First-principles data

We ran HSE06 ΔSCF on r²SCAN+rVV10 geometries on an N atom (in C12H33HfN4; bonded to 2 C and Hf, and to Zr of the surface) of reacted Hf(NEtMe)4 (turned into C12H33HfN4 (with H from the slab, on O and Zr)) on hydroxylated m-ZrO2(-111) at a bridging OH coverage of 4.5 nm⁻² (coverage 0.75 per nm²) (remark: not checked against measurements; other products may be lower) and found that its EB(N 1s) − EB(N 1s of N bonded to 2 C and one Hf in gaseous TEMAH) is -0.20 eV.

We ran HSE06 ΔSCF on r²SCAN geometries on a nitrogen-on-oxygen substitution next to a sulfur-on-oxygen substitution (N_O–S_O) in α-quartz silica (P3_221, No. 154) (charge +1, atom: N with 1 S at 1.74 Å and 2 Si at 1.76 to 1.77 Å, part of the defect) (remark: such values missed their lab check) and found that its N 1s binding energy minus that of nitrogen substituting for oxygen in charge state -1 is 5.92 eV.

When an N atom (bonded to 2 C and Hf; one of 2 alike) of intact adsorbed HfCp(NMe2)3 on clean (110) surface of NiAl (coverage 1.08 per nm²) is calculated with RPBE ΔSCF on r²SCAN+rVV10 geometries (remark: not checked against measurements; the hole is probably overscreened in this small cell; a charge-transfer final state, so the main line may lie higher), the EB(N 1s) + Φ(adsorbate-free surface) − EB(N 1s, N bonded to 2 C and Hf in gas-phase HfCp(NMe2)3) is 1.02 eV.

When an N atom (in N2; bonded to N) of reacted N2O (split into N2 (on Ru) and O (on Ru)) on Ru(0001)-p(2×2)-O (θ = 1/4, hcp sites) (coverage 0.99 per nm²) is calculated with r²SCAN ΔSCF on r²SCAN+rVV10 geometries (remark: not checked against measurements; other products may be lower), the N 1s BE shift vs. N bound to N in N2O(g), with the adsorbate-free surface's work function added is -4.45 eV, the initial-state term of ΔEB(N 1s) relative to N bonded to N in gaseous N2O (adsorbate-free work function φ added to the surface EB) is 0.46 eV and the N 1s final-state shift with respect to N bound to N in gas-phase N2O after addition of the adsorbate-free substrate's work function is -4.91 eV.

We ran HSE06 ΔSCF on r²SCAN geometries on a nitrogen-on-oxygen antisite next to a vacancy on the oxygen sublattice (N_O–V_O) in sinoite (disilicon dinitride oxide) (charge +1, atom: N with 2 Si at 1.61 Å, part of the defect) (remark: such values missed their lab check) and found that its N 1s BE shift vs. pristine crystal is -2.18 eV.

When an N atom (bonded to 2 Si at 1.62 to 1.63 Å with an angle of 130°; 0.0 Å from the defect's centre; 1.8 Å into the amorphous SiO2 from the interface) at an N dangling bond (backed by two Si) (charge -1; 1.8 Å into the amorphous SiO2 from the interface) in a stack of (001) silicon with a nitrided SiO2 dielectric is calculated with r²SCAN ΔSCF on HSE06 geometries (remark: atoms' shifts narrowly missed their lab check; one small model of the interface), the XPS binding-energy shift of N 1s from the same atom's defect-free value is -3.39 eV.

When a germanium-on-silicon substitution next to a hydrogen interstitial defect (Ge_Si–H_i) in beta-silicon nitride (charge -1, atom: N with 2 Si at 1.70 Å and 1 Ge at 2.03 Å, 1.8 Å from the defect) is calculated with r²SCAN ΔSCF (remark: such values missed their lab check), the N 1s BE shift referenced to the same crystallographic site in the pristine host is -1.54 eV, the N 1s BE shift referenced to the mean over N sites in the pristine host is -1.44 eV, the initial-state contribution to the N 1s core-level shift relative to the same site in the perfect crystal is -1.17 eV and the final-state term of the N 1s CLS (referenced to the equivalent site in the defect-free bulk) is -0.37 eV.

When boron at a substitutional site next to nitrogen at a substitutional site (B_Si–N_Si) in diamond cubic silicon (charge 0, atom: N with 3 Si at 1.84 Å, part of the defect) is calculated with r²SCAN ΔSCF (remark: such values missed their lab check; one k-point can split like atoms by about 0.3 eV), the N 1s binding energy minus that of nitrogen substituting for silicon in charge state -1 is 0.68 eV, the initial-state component of the N 1s XPS chemical shift, referenced to nitrogen substituting for silicon in the -1 charge state is 0.57 eV and the final-state relaxation contribution to the N 1s BE shift (reference: N on the Si sublattice at charge -1) is 0.11 eV.

We ran PBEsol ΔSCF on r²SCAN+rVV10 geometries on an N atom (bonded to 2 H and C, and to Al of the surface) of intact adsorbed tBuNH2 on Al2O3 (amorphous, 7.2 surface OH per nm²) (coverage 0.90 per nm²) (remark: not checked against measurements; one small patch, and a learned potential made the glass; the surface is metastable, as it has a lower form) and found that its core-level N 1s binding-energy shift (relative to N bonded to 2 H and C in gaseous tBuNH2) is 1.07 eV.

We ran r²SCAN ΔSCF on a lithium interstitial defect (Li_i) in α-gallium nitride (charge +1, atom: N with 1 Li at 1.95 Å and 4 Ga at 1.97 to 2.01 Å, 1.9 Å from the defect) (remark: such values missed their lab check) and found that its N 1s BE shift vs. pristine crystal is 0.57 eV, its N 1s BE shift due to initial-state effects, relative to the perfect lattice is 0.62 eV and its final-state contribution to the N 1s core-level shift relative to the perfect crystal is -0.05 eV.

When an N atom (in C8H25N4Zr; bonded to 2 C and Zr; one of 2 alike) of reacted Zr(NMe2)4 (turned into C8H25N4Zr (with H from the slab, on Hf and O)) on HfO2 (amorphous, 6.7 surface OH per nm²) (coverage 0.84 per nm²) is calculated with r²SCAN ΔSCF on r²SCAN+rVV10 geometries (remark: not checked against measurements; one small patch, and a learned potential made the glass; other products may be lower), the N 1s binding energy shift with respect to N bound to 2 C and one Zr in gas-phase TDMAZr is -0.43 eV, the initial-state component of the N 1s chemical shift with respect to nitrogen bonded to 2 C and one Zr in gaseous tetrakis(dimethylamino)zirconium is 0.46 eV and the final-state (screening) part of the N 1s shift (relative to N bonded to 2 C and Zr in gaseous Zr(NMe2)4) is -0.89 eV.

When an N atom (bonded to 3 H, and to Ru of the surface) of intact adsorbed NH3 on clean (110) surface of RuAl (coverage 1.00 per nm²) is calculated with RPBE ΔSCF on r²SCAN+rVV10 geometries (remark: not checked against measurements), the N 1s BE shift from N with 3 bonded H neighbors in NH3 vapor (WF of the adsorbate-free surface added) is -0.74 eV.

When an N atom (in C5H15N2Si; bonded to 2 C and Si, and to W of the surface) of reacted SiMe2(NMe2)2 (split into C5H15N2Si (on W) and CH3 (on W)) on bare W(110) surface (coverage 0.88 per nm²) is calculated with r²SCAN ΔSCF on r²SCAN+rVV10 geometries (remark: not checked against measurements; other products may be lower), the binding-energy shift ΔEB of the N 1s level from that of N bound to 2 C and Si in gaseous (CH3)2Si[N(CH3)2]2 after addition of the adsorbate-free surface's work function φ is 0.23 eV, the initial-state part of the N 1s shift (relative to N bonded to 2 C and Si in gaseous SiMe2(NMe2)2, after adding the adsorbate-free surface's work function) is 2.75 eV and the final-state (screening) part of the N 1s shift (relative to N bonded to 2 C and Si in gaseous SiMe2(NMe2)2, after adding the adsorbate-free surface's work function) is -2.52 eV.

We ran PBEsol ΔSCF on r²SCAN+rVV10 geometries on an N atom (bonded to 2 Si and 2 Ti of the surface) of reacted NO (split into N (on Si and Ti) and O (on Si and Ti)) on clean C54 TiSi2(001) surface (coverage 0.64 per nm²) (remark: not checked against measurements; the thin slab distorts; the surface is metastable, as it has a lower form; other products may be lower) and found that its N 1s BE shift from N with 3 bonded H neighbors in NH3 vapor (WF of the adsorbate-free surface added) is -4.66 eV.

When an N atom (in C8H24N4Ta; bonded to 2 C and Ta, and to Mo of the surface; N-C 1.46 to 1.47 Å, N-Ta 2.15 Å, N-surface Mo 2.27 Å) of reacted Ta(NMe2)5 (split into C8H24N4Ta (on Mo) and C2H6N (on Mo)) on bare Mo(110) surface (coverage 0.89 per nm²) is calculated with r²SCAN ΔSCF on r²SCAN+rVV10 geometries (remark: not checked against measurements; other products may be lower), the N 1s binding energy shift relative to the average over inequivalent N atoms bonded to 2 C and Ta in gas-phase Ta(NMe2)5, with the work function of the adsorbate-free surface added is 0.73 eV, the initial-state part of the N 1s shift (relative to N bonded to 2 C and Ta in gaseous Ta(NMe2)5, the mean over its unlike such atoms, after adding the adsorbate-free surface's work function) is 2.82 eV and the final-state (screening) part of the N 1s shift (relative to N bonded to 2 C and Ta in gaseous Ta(NMe2)5, the mean over its unlike such atoms, after adding the adsorbate-free surface's work function) is -2.09 eV.

When N on O's site next to interstitial Ga in beta-Ga2O3 (C2/m) (charge 0, on the O site with 3 Ga at 1.84 to 1.94 Å, atom: N with 4 Ga at 1.88 to 1.98 Å, part of the defect) is calculated with PBEsol ΔSCF on r²SCAN geometries (remark: such values missed their lab check), the N 1s binding energy minus that of nitrogen substituting for oxygen in charge state -1 is 1.10 eV.

When an N atom (bonded to 3 Si at 1.69 to 2.14 Å; 2.7 Å from the defect's centre; 3.4 Å into the amorphous Si3N4 from the interface at the Ga face (0001) of GaN) at an N vacancy (charge -1; 3.7 Å into the amorphous Si3N4 from the interface at the Ga face (0001) of GaN) in a stack of Si3N4 on the polar faces of GaN is calculated with PBEsol ΔSCF on HSE06 geometries (remark: atoms' shifts narrowly missed their lab check; one small model of the interface; includes a wider rearrangement of the stack; atoms move off their sites; not converged with the cell's size), the XPS binding-energy shift of N 1s from the same atom's defect-free value is -1.41 eV and the initial-state part of the defect-induced N 1s BE shift (same atom, with vs. without the defect) is -0.84 eV.

When an N atom (in C4H12N2Ti; bonded to 2 C and Ti) of the adsorbed product of the step O-H* + O-Ti(NMe2)3* → (O)2Ti(NMe2)2* + HNMe2 (earlier: Ti(NMe2)4 binds at O-H and loses NMe2 as HNMe2) on hydroxylated anatase TiO2(001) slab with 4.7 terminally bound OH per nm² of surface (coverage 0.78 per nm²) is calculated with HSE06 ΔSCF on r²SCAN+rVV10 geometries (remark: not checked against measurements; the real surface's full reconstruction is left out; the product may have lower forms), the N 1s binding energy minus that of N bonded to 2 C and Ti in gas-phase Ti(NMe2)4 is 0.37 eV.

We ran HSE06 ΔSCF on an N atom (bonded to 1 H at 1.00 Å, 1 Al at 1.91 Å and 2 Ga at 1.97 Å; bonded to the added H; 6.4 Å into the Al0.25Ga0.75N from the interface at the Ga face (0001) of GaN) at interstitial H (charge +1; 5.4 Å into the Al0.25Ga0.75N from the interface at the Ga face (0001) of GaN) in a stack of pseudomorphic Al0.25Ga0.75N layer on a GaN(0001) substrate (remark: atoms' shifts narrowly missed their lab check; one small model of the interface; the alloy is an ordered stand-in; includes this model's interface dipole) and found that its N 1s BE shift (reference: mean line position inside defect-free GaN) is 1.27 eV.

We ran PBEsol ΔSCF on r²SCAN geometries on a vacancy of B in BN (F-43m) (charge -3, atom: N with 3 B at 1.46 Å, 1.7 Å from the defect) (remark: such values missed their lab check) and found that its N 1s BE shift vs. pristine crystal is -4.23 eV.

We ran PBEsol ΔSCF on r²SCAN+rVV10 geometries on an N atom (bonded to 2 C and Sn, and to Ga of the surface; one of 2 alike) of intact adsorbed Sn(NMe2)4 on amorphous InGaZnO4 with 6.9 OH per nm² (coverage 0.86 per nm²) (remark: not checked against measurements; one small patch, and a learned potential made the glass; the surface is metastable, as it has a lower form; at best metastable, as a reacted form is lower) and found that its N 1s core-level shift (CLS) referenced to N with 2 C and one Sn as bonded neighbors in the isolated Sn(NMe2)4 molecule is 0.32 eV.

We ran HSE06 ΔSCF on r²SCAN geometries on interstitial Al in wurtzite AlN (P63mc) (charge +1, atom: N with 5 Al at 1.91 to 2.13 Å, 1.9 Å from the defect) (remark: such values missed their lab check) and found that its N 1s BE shift vs. pristine crystal is 1.32 eV.

When an N atom (in C4H12N2Si; bonded to 2 C and Si) of reacted SiH2(NMe2)2 (split into C4H12N2Si (on Rh) and 2 × H (on Rh)) on bare Rh(111) (coverage 1.01 per nm²) is calculated with r²SCAN ΔSCF on r²SCAN+rVV10 geometries (remark: not checked against measurements; other products may be lower), the core-level N 1s binding-energy shift (relative to N bonded to 2 C and Si in gaseous SiH2(NMe2)2, after adding the adsorbate-free surface's work function) is -0.48 eV, the initial-state part of the N 1s shift (relative to N bonded to 2 C and Si in gaseous SiH2(NMe2)2, after adding the adsorbate-free surface's work function) is 1.81 eV and the final-state (screening) part of the N 1s shift (relative to N bonded to 2 C and Si in gaseous SiH2(NMe2)2, after adding the adsorbate-free surface's work function) is -2.29 eV.

When an N atom (bonded to H, N and C; donating an H bond to O) of intact adsorbed benzotriazole on Ir(111)-(2×2) with 0.25 ML of O in fcc sites (coverage 0.98 per nm²) is calculated with r²SCAN ΔSCF on r²SCAN+rVV10 geometries (remark: not checked against measurements), the core-level N 1s binding-energy shift (relative to N bonded to H, C and N in gaseous benzotriazole, after adding the adsorbate-free surface's work function) is -0.79 eV, the initial-state part of the N 1s shift (relative to N bonded to H, C and N in gaseous benzotriazole, after adding the adsorbate-free surface's work function) is 1.52 eV and the final-state (screening) part of the N 1s shift (relative to N bonded to H, C and N in gaseous benzotriazole, after adding the adsorbate-free surface's work function) is -2.31 eV.